First-principles data

Calculations on amorphous Hf0.8Si0.2O2 on Si with dielectric-dependent PBE0 (remark: a learned potential made the glass; this method failed its lab check) yield a calculated band-gap energy of the gate insulator of 6.599 eV. With r2SCAN+rVV10, we obtain for 1L-WSe2/1L-WSi2N4 a binding energy between the layers of 19.37 meV Å⁻², a vertical distance between the layers of 3.41 Å and an interface dipole of 0.131 eV. Calculations on I-42d CaGeN2(100) covered by P4_2/n Ag4SiO4(111) with r2SCAN+rVV10 yield a W_sep of 2.41 J/m^2, a shortest interatomic distance across the interface of 1.87 Å and an interface dipole of -0.70 eV. Calculations on a film of Ni(001) on Hf-terminated SrHfO3(101) with r2SCAN+rVV10 yield an interface distance d_int of 2.02 Å. With r2SCAN+rVV10 with HSE06 band edges, we obtain for P6/mmm YB2(11-20) deposited on I-42d AgInS2(110) (remark: this method failed a lab check: a barrier's change between two metals on one substrate) an electron Schottky barrier of 0.01 eV and a hole Schottky barrier of 1.44 eV. Calculations on PdZr/Al2O3 with r²SCAN (remark: a learned potential made the glass; this method failed a lab check: effective work function on HfO₂) yield a gate electrode EWF of 3.951 eV. With r2SCAN+rVV10, we obtain for Ta(110)/GaTe monolayer (remark: the sheet didn't stay whole) an unrelaxed work of separation W_sep of 2.043 J/m^2, a vertical distance between the monolayer and the surface of 2.463 Å, a work function Φ of the contact of 4.949 eV and a vacuum level (VL) shift due to the added sheet of -0.532 eV. Calculations on Hf3Mg/HfO2 with r²SCAN (remark: a learned potential made the glass) yield a separated-electrode WF of 3.445 eV and an unrelaxed work of separation of 2.722 J/m^2. With r2SCAN+rVV10 with HSE06 band edges, we obtain for Pm-3m NiAl(110) deposited on P6_3/mmc WS2(0001) (remark: this method failed a lab check: a barrier's change between two metals on one substrate) an electron Schottky barrier of 0.69 eV and a hole Schottky barrier of 0.81 eV. With a dielectric-dependent hybrid + SOC, we obtain for the LaScO3/YGa0.25Lu0.75O3 heterojunction, coherently strained to (001)-oriented YGa0.25Lu0.75O3 a valence-band edge of LaScO3 above that of YGa0.25Lu0.75O3 of -0.350 eV, a calculated band gap Eg of LaScO3 of 6.194 eV and a calculated band gap Eg of YGa0.25Lu0.75O3 of 5.910 eV. Calculations on the CaHfO3/BaTiO3 heterojunction, coherently strained to (001)-oriented PrScO3 with a dielectric-dependent hybrid + SOC (remark: this method failed a lab check: barrier for electrons) yield a conduction-band edge of BaTiO3 above that of CaHfO3 of -2.770 eV. Calculations on 1L-MoSeS/1L-PtSe2 with HSE06 with r2SCAN's spin-orbit shift yield a calculated band gap Eg of PtSe2 of 1.741 eV and a calculated band gap Eg of MoSeS of 1.938 eV. Calculations on CuZn(110) on Ta2C(01−11) (anti-CdI2 structure) with r2SCAN+rVV10 yield a W_sep of 3.07 J/m^2, a metal–substrate work of adhesion Wa (not exceeding 2σ_metal) of 3.07 J/m^2, a contact angle of 26 deg and an interface distance d_int of 2.13 Å. Calculations on Pnma HfSi(210) deposited on R-3m Sr3P2O8(01-15) with r2SCAN+rVV10 with HSE06 band edges (remark: this method failed a lab check: a barrier's change between two metals on one substrate) yield an electron Schottky barrier of 2.84 eV and a hole Schottky barrier of 4.70 eV. Calculations on a film of Cd(0001) on YF3(111) with r2SCAN+rVV10 (remark: this method failed a lab check: a work of adhesion's change between two substrates) yield a W_sep of 0.37 J/m^2, a metal–substrate work of adhesion Wa (not exceeding 2σ_metal) of 0.37 J/m^2 and a contact angle of 101 deg. Calculations on F-43m SiGe(110) covered by I-42d CuInSe2(110) with r2SCAN+rVV10 yield a W_sep of 1.83 J/m^2, a shortest interatomic distance across the interface of 2.31 Å and an interface dipole of -0.26 eV. With r2SCAN+rVV10, we obtain for I4_1/amd TiO2(112) covered by C2/m Ta2Te3(20-1) a shortest interatomic distance across the interface of 3.17 Å and an interface dipole of -0.65 eV. With r2SCAN with HSE06 band edges, we obtain for crystalline Mo3TaN4/HfO2 (remark: a learned potential made the glass; doubtful) a hole Schottky barrier of 4.114 eV. Calculations on Fm-3m SnTe(100) covered by I4/mmm SrO2(001) with r2SCAN+rVV10 yield a W_sep of 0.40 J/m^2, a shortest interatomic distance across the interface of 3.04 Å and an interface dipole of -0.36 eV. Calculations on Cmcm SnSe(010) covered by P-6m2 TaN(10-10) with r2SCAN+rVV10 (remark: this method failed a lab check: work of separation) yield a W_sep of 0.90 J/m^2. Calculations on I-42d ZnSnAs2(100) on P-4m2 AlInAs2(001) [zincblende (100)], fit 3 with r2SCAN+rVV10 with HSE06 band edges (remark: not checked against measurements) yield a valence-band edge of ZnSnAs2 above that of AlInAs2 of 0.38 eV and a conduction-band edge of ZnSnAs2 above that of AlInAs2 of -0.38 eV. With r²SCAN, we obtain for the interface between Cr3Si and ZnTe(001) an energy per unit interface area of 1.88 J/m^2. With r2SCAN+rVV10 with HSE06 band edges, we obtain for Pmn21 Cu3PSe4(110) on P42/mnm MnF2(100) a valence-band edge of Cu3PSe4 above that of MnF2 of 1.79 eV and a conduction-band edge of Cu3PSe4 above that of MnF2 of -1.96 eV. With r2SCAN+rVV10 with HSE06 band edges, we obtain for Fm-3m MgO(100) on C2/m CuNbO3(110) a valence-band edge of MgO above that of CuNbO3 of -1.28 eV and a conduction-band edge of MgO above that of CuNbO3 of 3.17 eV. Calculations on Pnnm RuSb2(110) on P-4m2 InGaP2(112) [zincblende (110)] with r2SCAN+rVV10 yield a W_sep of 0.92 J/m^2, a shortest interatomic distance across the interface of 2.49 Å and an interface dipole of -0.43 eV. With r2SCAN+rVV10, we obtain for P6_3/mmc WS2(0001) covered by P4_2/mnm SnO2(101) a W_sep of 0.43 J/m^2, a shortest interatomic distance across the interface of 2.86 Å and an interface dipole of 0.51 eV. With r²SCAN, we obtain for the interface between Hf3Rh5 and GaN(10-10) an energy per unit interface area of 0.49 J/m^2. Calculations on bilayer CuCl(OH) with r2SCAN+rVV10 (remark: this method failed a lab check: normal stiffness) yield a kn of 108.4 GPa/nm. Calculations on the Ge/Al0.625Ga0.375P0.75Sb0.25 heterojunction, coherently strained to (110)-oriented Ge with HSE06 + SOC (remark: this method failed a lab check: barrier for electrons) yield a conduction-band edge of Al0.625Ga0.375P0.75Sb0.25 above that of Ge of 0.062 eV. Calculations on the interface between Sn4As3 and 6H-SiC(0001) with r2SCAN with HSE06 band edges (remark: this method failed its lab check) yield an electron Schottky barrier of 0.95 eV and a hole Schottky barrier of 1.96 eV. Calculations on largely disordered BaMo/ZrO2 with r²SCAN (remark: a learned potential made the glass) yield a separated-electrode WF of 2.489 eV and an unrelaxed work of separation of 3.388 J/m^2. With r2SCAN+rVV10, we obtain for I4_1/amd YVO4(100) covered by Pnma TiSi(001) a shortest interatomic distance across the interface of 1.92 Å and an interface dipole of -0.52 eV.